Compound; Space group; Method; Harmonic average of the effective mass of holes over crystal directions [m0]
PbMg3SeTe3; Pmm2; DFT-r2SCAN; 0.736